Computed values

* gaseous Hf(SiH3)(OMe)3, name: trimethoxo(silyl)hafnium: binary-encounter-Bethe (BEB) theory on Hartree-Fock orbitals with an ωB97M-V threshold (remark: not checked against measurements; Hartree-Fock's electronic state may differ from DFT's) electron-impact ionization rate coefficient (Maxwellian electrons, kT = 2 eV) 5.8e-16 m³/s, electron-impact ionization rate coefficient (Maxwellian electrons, kT = 3 eV) 4.3e-15 m³/s, electron-impact ionization rate coefficient (Maxwellian electrons, kT = 5 eV) 2.7e-14 m³/s, electron-impact ionization rate coefficient (Maxwellian electrons, kT = 10 eV) 1.4e-13 m³/s
* gaseous TiClI, name: chloroiodotitanium: binary-encounter-Bethe (BEB) theory on Hartree-Fock orbitals with an ωB97M-V threshold (remark: not checked against measurements; Hartree-Fock's electronic state may differ from DFT's; may be too high, from the shift of the highest orbital) electron-impact ionization rate coefficient (Maxwellian electrons, kT = 2 eV) 1.3e-15 m³/s, electron-impact ionization rate coefficient (Maxwellian electrons, kT = 3 eV) 7.6e-15 m³/s, electron-impact ionization rate coefficient (Maxwellian electrons, kT = 5 eV) 3.5e-14 m³/s, electron-impact ionization rate coefficient (Maxwellian electrons, kT = 10 eV) 1.3e-13 m³/s
* gaseous ReMe4, name: tetramethylrhenium: binary-encounter-Bethe (BEB) theory on Hartree-Fock orbitals with an ωB97M-V threshold (remark: not checked against measurements; Hartree-Fock's electronic state may differ from DFT's) electron-impact ionization rate coefficient (Maxwellian electrons, kT = 2 eV) 8.8e-16 m³/s, electron-impact ionization rate coefficient (Maxwellian electrons, kT = 3 eV) 5e-15 m³/s, electron-impact ionization rate coefficient (Maxwellian electrons, kT = 5 eV) 2.8e-14 m³/s, electron-impact ionization rate coefficient (Maxwellian electrons, kT = 10 eV) 1.3e-13 m³/s
* gaseous WH2Cl, name: chlorodihydridotungsten: binary-encounter-Bethe (BEB) theory on Hartree-Fock orbitals with an ωB97M-V threshold (remark: not checked against measurements; Hartree-Fock's electronic state may differ from DFT's) electron-impact ionization rate coefficient (Maxwellian electrons, kT = 2 eV) 2.8e-16 m³/s, electron-impact ionization rate coefficient (Maxwellian electrons, kT = 3 eV) 2.2e-15 m³/s, electron-impact ionization rate coefficient (Maxwellian electrons, kT = 5 eV) 1.4e-14 m³/s, electron-impact ionization rate coefficient (Maxwellian electrons, kT = 10 eV) 7e-14 m³/s
* gaseous OiPr, name: isopropoxyl radical: binary-encounter-Bethe (BEB) theory on Hartree-Fock orbitals with an ωB97M-V threshold (remark: not checked against measurements) electron-impact ionization rate coefficient (Maxwellian electrons, kT = 2 eV) 8.8e-17 m³/s, electron-impact ionization rate coefficient (Maxwellian electrons, kT = 3 eV) 9.4e-16 m³/s, electron-impact ionization rate coefficient (Maxwellian electrons, kT = 5 eV) 7.8e-15 m³/s, electron-impact ionization rate coefficient (Maxwellian electrons, kT = 10 eV) 5e-14 m³/s
* gaseous MoS3, name: molybdenum trisulfide: binary-encounter-Bethe (BEB) theory on Hartree-Fock orbitals with an ωB97M-V threshold (remark: not checked against measurements; Hartree-Fock's electronic state may differ from DFT's) electron-impact ionization rate coefficient (Maxwellian electrons, kT = 2 eV) 7e-16 m³/s, electron-impact ionization rate coefficient (Maxwellian electrons, kT = 3 eV) 5.1e-15 m³/s, electron-impact ionization rate coefficient (Maxwellian electrons, kT = 5 eV) 2.9e-14 m³/s, electron-impact ionization rate coefficient (Maxwellian electrons, kT = 10 eV) 1.3e-13 m³/s
* gaseous Sb(iPr)Cl2, name: dichloro(isopropyl)antimony: binary-encounter-Bethe (BEB) theory on Hartree-Fock orbitals with an ωB97M-V threshold (remark: not checked against measurements) electron-impact ionization rate coefficient (Maxwellian electrons, kT = 2 eV) 4.2e-16 m³/s, electron-impact ionization rate coefficient (Maxwellian electrons, kT = 3 eV) 3.6e-15 m³/s, electron-impact ionization rate coefficient (Maxwellian electrons, kT = 5 eV) 2.4e-14 m³/s, electron-impact ionization rate coefficient (Maxwellian electrons, kT = 10 eV) 1.3e-13 m³/s
* gaseous dmamp, name: 1-dimethylamino-2-methyl-2-propoxyl radical: binary-encounter-Bethe (BEB) theory on Hartree-Fock orbitals with an ωB97M-V threshold (remark: not checked against measurements) electron-impact ionization rate coefficient (Maxwellian electrons, kT = 2 eV) 3.8e-16 m³/s, electron-impact ionization rate coefficient (Maxwellian electrons, kT = 3 eV) 2.9e-15 m³/s, electron-impact ionization rate coefficient (Maxwellian electrons, kT = 5 eV) 2e-14 m³/s, electron-impact ionization rate coefficient (Maxwellian electrons, kT = 10 eV) 1.1e-13 m³/s
* gaseous GeHFCl2, name: dichlorofluorogermane: binary-encounter-Bethe (BEB) theory on Hartree-Fock orbitals with an ωB97M-V threshold (remark: not checked against measurements) electron-impact ionization rate coefficient (Maxwellian electrons, kT = 2 eV) 9e-17 m³/s, electron-impact ionization rate coefficient (Maxwellian electrons, kT = 3 eV) 1.1e-15 m³/s, electron-impact ionization rate coefficient (Maxwellian electrons, kT = 5 eV) 9.3e-15 m³/s, electron-impact ionization rate coefficient (Maxwellian electrons, kT = 10 eV) 5.8e-14 m³/s
* gaseous BCl2(O2CH), name: dichloro(formato)borane: binary-encounter-Bethe (BEB) theory on Hartree-Fock orbitals with an ωB97M-V threshold (remark: not checked against measurements) electron-impact ionization rate coefficient (Maxwellian electrons, kT = 2 eV) 1.1e-16 m³/s, electron-impact ionization rate coefficient (Maxwellian electrons, kT = 3 eV) 1.2e-15 m³/s, electron-impact ionization rate coefficient (Maxwellian electrons, kT = 5 eV) 1e-14 m³/s, electron-impact ionization rate coefficient (Maxwellian electrons, kT = 10 eV) 6.4e-14 m³/s
* gaseous SnMe3(Me-amd), name: (N,N'-dimethylacetamidinato)trimethyltin: binary-encounter-Bethe (BEB) theory on Hartree-Fock orbitals with an ωB97M-V threshold (remark: not checked against measurements) electron-impact ionization rate coefficient (Maxwellian electrons, kT = 2 eV) 9.3e-16 m³/s, electron-impact ionization rate coefficient (Maxwellian electrons, kT = 3 eV) 6.2e-15 m³/s, electron-impact ionization rate coefficient (Maxwellian electrons, kT = 5 eV) 3.7e-14 m³/s, electron-impact ionization rate coefficient (Maxwellian electrons, kT = 10 eV) 1.9e-13 m³/s
* gaseous IrOCl2, name: dichlorooxoiridium: binary-encounter-Bethe (BEB) theory on Hartree-Fock orbitals with an ωB97M-V threshold (remark: not checked against measurements; its ionization threshold is unsure; Hartree-Fock's electronic state may differ from DFT's) electron-impact ionization rate coefficient (Maxwellian electrons, kT = 2 eV) 1.4e-16 m³/s, electron-impact ionization rate coefficient (Maxwellian electrons, kT = 3 eV) 1.5e-15 m³/s, electron-impact ionization rate coefficient (Maxwellian electrons, kT = 5 eV) 1.2e-14 m³/s, electron-impact ionization rate coefficient (Maxwellian electrons, kT = 10 eV) 7e-14 m³/s
* gaseous Pt(allyl)2, name: bis(allyl)platinum: binary-encounter-Bethe (BEB) theory on Hartree-Fock orbitals with an ωB97M-V threshold (remark: not checked against measurements; Hartree-Fock's electronic state may differ from DFT's) electron-impact ionization rate coefficient (Maxwellian electrons, kT = 2 eV) 8.5e-16 m³/s, electron-impact ionization rate coefficient (Maxwellian electrons, kT = 3 eV) 5.5e-15 m³/s, electron-impact ionization rate coefficient (Maxwellian electrons, kT = 5 eV) 3.1e-14 m³/s, electron-impact ionization rate coefficient (Maxwellian electrons, kT = 10 eV) 1.5e-13 m³/s
* gaseous Cu(PF3), name: (trifluorophosphine)copper: binary-encounter-Bethe (BEB) theory on Hartree-Fock orbitals with an ωB97M-V threshold (remark: not checked against measurements; Hartree-Fock's electronic state may differ from DFT's) electron-impact ionization rate coefficient (Maxwellian electrons, kT = 2 eV) 1.1e-15 m³/s, electron-impact ionization rate coefficient (Maxwellian electrons, kT = 3 eV) 4.4e-15 m³/s, electron-impact ionization rate coefficient (Maxwellian electrons, kT = 5 eV) 1.6e-14 m³/s, electron-impact ionization rate coefficient (Maxwellian electrons, kT = 10 eV) 5.9e-14 m³/s
* gaseous SeBr3, name: selenium tribromide: binary-encounter-Bethe (BEB) theory on Hartree-Fock orbitals with an ωB97M-V threshold (remark: not checked against measurements) electron-impact ionization rate coefficient (Maxwellian electrons, kT = 2 eV) 4.8e-16 m³/s, electron-impact ionization rate coefficient (Maxwellian electrons, kT = 3 eV) 4e-15 m³/s, electron-impact ionization rate coefficient (Maxwellian electrons, kT = 5 eV) 2.5e-14 m³/s, electron-impact ionization rate coefficient (Maxwellian electrons, kT = 10 eV) 1.2e-13 m³/s
* gaseous IrCl2(NH2), name: amidodichloroiridium: binary-encounter-Bethe (BEB) theory on Hartree-Fock orbitals with an ωB97M-V threshold (remark: not checked against measurements; Hartree-Fock's electronic state may differ from DFT's) electron-impact ionization rate coefficient (Maxwellian electrons, kT = 2 eV) 4e-16 m³/s, electron-impact ionization rate coefficient (Maxwellian electrons, kT = 3 eV) 3.1e-15 m³/s, electron-impact ionization rate coefficient (Maxwellian electrons, kT = 5 eV) 1.9e-14 m³/s, electron-impact ionization rate coefficient (Maxwellian electrons, kT = 10 eV) 9.9e-14 m³/s
* gaseous InClI2, name: chlorodiiodoindium: binary-encounter-Bethe (BEB) theory on Hartree-Fock orbitals with an ωB97M-V threshold (remark: not checked against measurements) electron-impact ionization rate coefficient (Maxwellian electrons, kT = 2 eV) 6e-16 m³/s, electron-impact ionization rate coefficient (Maxwellian electrons, kT = 3 eV) 4.8e-15 m³/s, electron-impact ionization rate coefficient (Maxwellian electrons, kT = 5 eV) 2.9e-14 m³/s, electron-impact ionization rate coefficient (Maxwellian electrons, kT = 10 eV) 1.4e-13 m³/s
* gaseous Sn(nBu)Cl2, name: butyldichlorotin: binary-encounter-Bethe (BEB) theory on Hartree-Fock orbitals with an ωB97M-V threshold (remark: not checked against measurements) electron-impact ionization rate coefficient (Maxwellian electrons, kT = 2 eV) 4.7e-16 m³/s, electron-impact ionization rate coefficient (Maxwellian electrons, kT = 3 eV) 3.9e-15 m³/s, electron-impact ionization rate coefficient (Maxwellian electrons, kT = 5 eV) 2.6e-14 m³/s, electron-impact ionization rate coefficient (Maxwellian electrons, kT = 10 eV) 1.4e-13 m³/s
* gaseous OsOCl3, name: trichlorooxoosmium: binary-encounter-Bethe (BEB) theory on Hartree-Fock orbitals with an ωB97M-V threshold (remark: not checked against measurements; Hartree-Fock's electronic state may differ from DFT's) electron-impact ionization rate coefficient (Maxwellian electrons, kT = 2 eV) 1.7e-16 m³/s, electron-impact ionization rate coefficient (Maxwellian electrons, kT = 3 eV) 1.8e-15 m³/s, electron-impact ionization rate coefficient (Maxwellian electrons, kT = 5 eV) 1.4e-14 m³/s, electron-impact ionization rate coefficient (Maxwellian electrons, kT = 10 eV) 8.5e-14 m³/s
* gaseous HfCl2(OH), name: dichloro(hydroxo)hafnium: binary-encounter-Bethe (BEB) theory on Hartree-Fock orbitals with an ωB97M-V threshold (remark: not checked against measurements; Hartree-Fock's electronic state may differ from DFT's) electron-impact ionization rate coefficient (Maxwellian electrons, kT = 2 eV) 4.6e-16 m³/s, electron-impact ionization rate coefficient (Maxwellian electrons, kT = 3 eV) 3e-15 m³/s, electron-impact ionization rate coefficient (Maxwellian electrons, kT = 5 eV) 1.8e-14 m³/s, electron-impact ionization rate coefficient (Maxwellian electrons, kT = 10 eV) 8.7e-14 m³/s
* gaseous IrCp(CO)(PMe3), name: carbonyl(cyclopentadienyl)(trimethylphosphine)iridium: binary-encounter-Bethe (BEB) theory on Hartree-Fock orbitals with an ωB97M-V threshold (remark: not checked against measurements; Hartree-Fock's electronic state may differ from DFT's) electron-impact ionization rate coefficient (Maxwellian electrons, kT = 2 eV) 1.8e-15 m³/s, electron-impact ionization rate coefficient (Maxwellian electrons, kT = 3 eV) 9.6e-15 m³/s, electron-impact ionization rate coefficient (Maxwellian electrons, kT = 5 eV) 4.9e-14 m³/s, electron-impact ionization rate coefficient (Maxwellian electrons, kT = 10 eV) 2.3e-13 m³/s
* gaseous ZnMe(CH2SiMe3), name: methyl(trimethylsilylmethyl)zinc: binary-encounter-Bethe (BEB) theory on Hartree-Fock orbitals with an ωB97M-V threshold (remark: not checked against measurements) electron-impact ionization rate coefficient (Maxwellian electrons, kT = 2 eV) 4.7e-16 m³/s, electron-impact ionization rate coefficient (Maxwellian electrons, kT = 3 eV) 3.9e-15 m³/s, electron-impact ionization rate coefficient (Maxwellian electrons, kT = 5 eV) 2.6e-14 m³/s, electron-impact ionization rate coefficient (Maxwellian electrons, kT = 10 eV) 1.4e-13 m³/s
* gaseous LaOCl, name: chlorooxolanthanum: binary-encounter-Bethe (BEB) theory on Hartree-Fock orbitals with an ωB97M-V threshold (remark: not checked against measurements; Hartree-Fock's electronic state may differ from DFT's) electron-impact ionization rate coefficient (Maxwellian electrons, kT = 2 eV) 4.2e-16 m³/s, electron-impact ionization rate coefficient (Maxwellian electrons, kT = 3 eV) 3.2e-15 m³/s, electron-impact ionization rate coefficient (Maxwellian electrons, kT = 5 eV) 1.8e-14 m³/s, electron-impact ionization rate coefficient (Maxwellian electrons, kT = 10 eV) 8.4e-14 m³/s
* gaseous AsF5, name: arsenic pentafluoride: binary-encounter-Bethe (BEB) theory on Hartree-Fock orbitals with an ωB97M-V threshold (remark: not checked against measurements; its ionization threshold is unsure) electron-impact ionization rate coefficient (Maxwellian electrons, kT = 2 eV) 6.3e-18 m³/s, electron-impact ionization rate coefficient (Maxwellian electrons, kT = 3 eV) 1.4e-16 m³/s, electron-impact ionization rate coefficient (Maxwellian electrons, kT = 5 eV) 2.2e-15 m³/s, electron-impact ionization rate coefficient (Maxwellian electrons, kT = 10 eV) 2.2e-14 m³/s
* gaseous MoO2(Me-amd), name: (N,N'-dimethylacetamidinato)dioxomolybdenum: binary-encounter-Bethe (BEB) theory on Hartree-Fock orbitals with an ωB97M-V threshold (remark: not checked against measurements; Hartree-Fock's electronic state may differ from DFT's) electron-impact ionization rate coefficient (Maxwellian electrons, kT = 2 eV) 5.4e-16 m³/s, electron-impact ionization rate coefficient (Maxwellian electrons, kT = 3 eV) 3.6e-15 m³/s, electron-impact ionization rate coefficient (Maxwellian electrons, kT = 5 eV) 2.2e-14 m³/s, electron-impact ionization rate coefficient (Maxwellian electrons, kT = 10 eV) 1.2e-13 m³/s
* gaseous Ir(NO), name: nitrosyliridium: binary-encounter-Bethe (BEB) theory on Hartree-Fock orbitals with an ωB97M-V threshold (remark: not checked against measurements; its ionization threshold is unsure; Hartree-Fock's electronic state may differ from DFT's) electron-impact ionization rate coefficient (Maxwellian electrons, kT = 2 eV) 6.6e-16 m³/s, electron-impact ionization rate coefficient (Maxwellian electrons, kT = 3 eV) 4e-15 m³/s, electron-impact ionization rate coefficient (Maxwellian electrons, kT = 5 eV) 2e-14 m³/s, electron-impact ionization rate coefficient (Maxwellian electrons, kT = 10 eV) 8.2e-14 m³/s
* gaseous HfEtCl3, name: trichloro(ethyl)hafnium: binary-encounter-Bethe (BEB) theory on Hartree-Fock orbitals with an ωB97M-V threshold (remark: not checked against measurements; Hartree-Fock's electronic state may differ from DFT's) electron-impact ionization rate coefficient (Maxwellian electrons, kT = 2 eV) 2.7e-16 m³/s, electron-impact ionization rate coefficient (Maxwellian electrons, kT = 3 eV) 2.7e-15 m³/s, electron-impact ionization rate coefficient (Maxwellian electrons, kT = 5 eV) 2.1e-14 m³/s, electron-impact ionization rate coefficient (Maxwellian electrons, kT = 10 eV) 1.2e-13 m³/s
* gaseous RuMeF3, name: trifluoro(methyl)ruthenium: binary-encounter-Bethe (BEB) theory on Hartree-Fock orbitals with an ωB97M-V threshold (remark: not checked against measurements; Hartree-Fock's electronic state may differ from DFT's; a ground state's spin is unsure) electron-impact ionization rate coefficient (Maxwellian electrons, kT = 2 eV) 4.6e-17 m³/s, electron-impact ionization rate coefficient (Maxwellian electrons, kT = 3 eV) 5.6e-16 m³/s, electron-impact ionization rate coefficient (Maxwellian electrons, kT = 5 eV) 5.6e-15 m³/s, electron-impact ionization rate coefficient (Maxwellian electrons, kT = 10 eV) 4.2e-14 m³/s
* gaseous NiI, name: nickel monoiodide: binary-encounter-Bethe (BEB) theory on Hartree-Fock orbitals with an ωB97M-V threshold (remark: not checked against measurements; its ionization threshold is unsure; Hartree-Fock's electronic state may differ from DFT's) electron-impact ionization rate coefficient (Maxwellian electrons, kT = 2 eV) 6.1e-16 m³/s, electron-impact ionization rate coefficient (Maxwellian electrons, kT = 3 eV) 4e-15 m³/s, electron-impact ionization rate coefficient (Maxwellian electrons, kT = 5 eV) 2e-14 m³/s, electron-impact ionization rate coefficient (Maxwellian electrons, kT = 10 eV) 8.2e-14 m³/s
* gaseous AsH2(OtBu), name: (tert-butoxy)arsine: binary-encounter-Bethe (BEB) theory on Hartree-Fock orbitals with an ωB97M-V threshold (remark: not checked against measurements) electron-impact ionization rate coefficient (Maxwellian electrons, kT = 2 eV) 3.1e-16 m³/s, electron-impact ionization rate coefficient (Maxwellian electrons, kT = 3 eV) 2.7e-15 m³/s, electron-impact ionization rate coefficient (Maxwellian electrons, kT = 5 eV) 1.9e-14 m³/s, electron-impact ionization rate coefficient (Maxwellian electrons, kT = 10 eV) 1e-13 m³/s
* gaseous Ir(C5Me5)(CO), name: carbonyl(pentamethylcyclopentadienyl)iridium: binary-encounter-Bethe (BEB) theory on Hartree-Fock orbitals with an ωB97M-V threshold (remark: not checked against measurements; Hartree-Fock's electronic state may differ from DFT's; a ground state's spin is unsure) electron-impact ionization rate coefficient (Maxwellian electrons, kT = 2 eV) 1.7e-15 m³/s, electron-impact ionization rate coefficient (Maxwellian electrons, kT = 3 eV) 8.9e-15 m³/s, electron-impact ionization rate coefficient (Maxwellian electrons, kT = 5 eV) 4.6e-14 m³/s, electron-impact ionization rate coefficient (Maxwellian electrons, kT = 10 eV) 2.2e-13 m³/s
* gaseous Al(OiPr), name: isopropoxoaluminium: binary-encounter-Bethe (BEB) theory on Hartree-Fock orbitals with an ωB97M-V threshold (remark: not checked against measurements) electron-impact ionization rate coefficient (Maxwellian electrons, kT = 2 eV) 5.2e-16 m³/s, electron-impact ionization rate coefficient (Maxwellian electrons, kT = 3 eV) 3.4e-15 m³/s, electron-impact ionization rate coefficient (Maxwellian electrons, kT = 5 eV) 1.9e-14 m³/s, electron-impact ionization rate coefficient (Maxwellian electrons, kT = 10 eV) 9.2e-14 m³/s